When the (Ca_Ga + V_N) complex in GaN (charge +1, spin 1/2, about Cs symmetry, nucleus: Ga with 3 N at 1.88 to 1.89 Å, 3.61 Å from the atom with the most spin) is calculated with PBEsol on HSE06 geometries, the nuclear quadrupole coupling constant (NQCC) of gallium-69 is 86.1 MHz and the net unpaired spin inside the atomic Voronoi polyhedron is 0.117 electrons. We ran HSE06-D3(BJ)//r²SCAN+rVV10 on the etch reaction LaCl3(s) + 3 H2O(g) → La(OH)3(g) + 3 HCl(g) of solid LaCl₃ in P63/m (remark: only r2SCAN+rVV10 has a lab check's verdict) and found that its overall energy of reaction per atom etched is 5.80 eV. We ran HSE06 hybrid DFT on the (Ca_Ga + V_O) complex in monoclinic Ga₂O₃ (mean bond lengths 1.84 Å to the 4 O neighbours of the Ga site and 1.91 Å to the 3 Ga neighbours of the O site, net magnetization 1 μB at charge +2 and 0 μB at charge +1, metastable configuration of charge +1) (remark: from an extrapolated curve; such values missed their lab check) and found that its relaxation energy in charge state +2, from the equilibrium geometry of charge state +1 is 1.14 eV and its Huang–Rhys S of the final charge state +2 after a vertical transition at the geometry of charge state +1 is 31. When TiH₂Cl₂ + AlH₃ → TiH₃Cl + AlH₂Cl (gas-phase ligand exchange) is calculated with PBE0-D3(BJ)//ωB97X-D3(BJ) (remark: not checked against measurements), the ΔHr(T = 298 K) is 46.9 kJ mol⁻¹. When Cl2 adsorbed on a free monolayer of WSe2 (coverage 0.66 per nm², intact) is calculated with r²SCAN+rVV10, the adsorption-induced deformation energy of the surface is 0.01 eV, the adsorbate deformation energy is 0.04 eV, the interaction energy of adsorbate and substrate frozen in their adsorbed geometries is -0.34 eV, the nonlocal dispersion contribution to the adsorption energy is -0.13 eV, the zero-point energy change upon adsorption (ΔZPE) is 0.01 eV and the highest adsorbate harmonic frequency is 421 cm-1. When the gas-phase reaction LaCp2Cl → LaCp2 + Cl is calculated with PBE0-D3(BJ) (remark: not checked against measurements), the reaction entropy at a temperature of 298 K and a pressure of 1 bar is 125 J/(mol K). We ran r²SCAN ΔSCF on r²SCAN+rVV10 geometries on a C atom (bonded to 3 H and N; one of 6 alike) of intact adsorbed SiH(NMe2)3 on clean c-TaN(100) with a distorted structure (coverage 0.65 × 10¹⁴ cm⁻²) (remark: not checked against measurements; the thin slab distorts; the surface is metastable, as it has a lower form; the slab is probably too thin, so it may be 0.4 eV off) and found that its initial-state part of the C 1s shift (relative to C bonded to 3 H and N in gaseous SiH(NMe2)3, after adding the adsorbate-free surface's work function) is 0.73 eV. We ran PBEsol at r²SCAN's lattice on Al on Zr's site in HfZrO4 in Pc (polar orthorhombic phase, Hf and Zr in alternate (001) planes, charge -1, C1 symmetry) and found that its average Al–O bond length (3 bonds of the defect Al, 96-site supercell, single k-point) is 1.943 Å. When Si on N's site next to Ti on Si's site in beta-Si3N4 in P63/m (charge +3, spin 1, on the N site with 3 Si at a mean 1.74 Å, about Cs symmetry, nucleus: Si with 4 N at 1.67 to 1.88 Å and 1 Si at 2.50 Å, 2.95 Å from the atom with the most spin) is calculated with PBEsol on HSE06 geometries, the net unpaired spin inside the atomic Voronoi polyhedron is 0.005 electrons. When the band of the Hf-O stretch of OH bonded to Hf (mixed with the bend of OH bonded to Hf; the 2nd highest in wavenumber of 3 such; one mode per cell) at the reacting site before the step Hf-O-H* + GaMe3 → Hf-O-GaMe2* + CH4 (earlier: HfCl4 binds at O-H and loses Cl as HCl, then H2O replaces the grafted group's Cl with OH, releasing HCl (three times)) on OH-terminated α-cristobalite SiO₂(101) with 4.9 single Si-OH groups per nm² (1.6 nm² supercell) is calculated with r²SCAN+rVV10, the average length of the bonds undergoing the stretching vibration is 1.987 Å and the Cartesian harmonic force constant k coupling the two atoms along their bond is 17.2 eV/Å². When the recoil ejection of HfF from the surface of F-modified a-HfO₂ (O → 2 F, 10.0 per nm²), initially bare (21.07 eV recoil along the outward surface normal applied to HfF as a unit, bridging ligands included, 5 Hf-O, 2 Hf-F and 1 F-Hf surface bonds, Hf 3.97 Å beneath the topmost atom, 1.19 nm² supercell, T = 0 K, single MD trajectory) is calculated with r²SCAN molecular dynamics (remark: may be off, as the trajectory didn't conserve energy well; a learned potential made the glass), the rise in potential energy 109.79 fs into the simulation is 10.32 eV, the rise in potential energy 130.51 fs into the simulation is 11.27 eV, the rise in potential energy 154.87 fs into the simulation is 12.70 eV, the rise in potential energy 191.81 fs into the simulation is 13.65 eV, the rise in potential energy 239.66 fs into the simulation is 13.96 eV and the rise in potential energy 298.92 fs into the simulation is 15.35 eV. We ran r2SCAN meta-GGA on a free-standing 1.02 nm diameter [100] nanowire of Al3Ti in I4/mmm (D022 structure, 20 atoms per repeat, as Al15Ti5) (remark: magnetic here, unlike the bulk, perhaps spuriously) and found that its mean change in bond length after relaxation, relative to the as-cut structure is -1.8 % and its largest center-to-center distance between atoms across the nanowire is 9.6 Å. When a shorted capacitor of wurtzite AlN (0001) between RhAl(110) electrodes (8 cation planes thick, CsCl-type RhAl strained to fit the film, abrupt single-domain model, polarized from bottom to top, with one N moved from the film's outermost layer into the electrode at the bottom interface, one per 83 Å², neutral cell) is calculated with r²SCAN+rVV10 (remark: not checked against measurements; the electrode is strained by up to 6.4%; an electrode reconstructed), the total-energy change for uptake of that nitrogen atom by the electrode is 2.74 eV, the defect-induced Bader electron gain of the bottom electrode's own atoms is -0.21, the ΔNe (Bader, defect to top electrode's own atoms) is -0.17, the net Bader charge of the moved N is -2.03 e and the depth of the moved N inside the electrode, from its first metal plane is 0.52 Å. When a surface O atom (bonded to 4 Al; 2.6 Å below the adsorbate-free surface's top heavy atom; one of 2 alike) beside reacted GaMe3 (split into C2H6Ga (on O) and CH3 (on Al)) on bare amorphous Al2O3 (coverage 0.90 per nm²) is calculated with r²SCAN on r²SCAN+rVV10 geometries (remark: one small patch, and a learned potential made the glass; other products may be lower), the Bader atomic charge q(O) in the electronic ground state is -1.69 e, the Bader atomic charge q(O) in the core-hole final state, hole charge counted is -0.98 e and the spread of initial-state O 1s binding-energy shifts over like sites (maximum minus minimum) is 0.19 eV. We ran r²SCAN+rVV10 on a loss peak (mostly the C-H stretch of CH3 bonded to Ru and Si) in the infrared difference spectrum (after less before, reacting groups only, field normal to the surface, 20 cm-1 line width) of the step SiMe3* → SiMe2* + Me* (earlier: SiMe3(NMe2) dissociates at its bond to NMe2) on bare Ru(0001) (1.0 nm² cell) (remark: not checked against measurements; the product may have lower forms) and found that its lost infrared intensity, normalised to one cell and quoted for a single line of matching height is 1.7 km/mol. When the reaction GeH3SiH3(g) + H* → SiH3* + GeH4(g) (exchange with a surface group; the two bonds swap partners) at a surface Ge atom on H-covered Ge(110) (1.36 nm² cell) is calculated with r²SCAN+rVV10 (remark: not checked against measurements), the energy of adsorption before reaction, with negative values for bound states is -0.22 eV, the reaction energy ΔE, separated reactants → separated products is -0.21 eV, the pre-desorption reaction energy, from separated reactants to adsorbed products is -0.37 eV and the desorption energy of the gaseous product is 0.16 eV.